compound; symmetry; functional; conduction-band effective mass [m0]
Sr4SiIBr3; P-43m; rSCAN; 0.18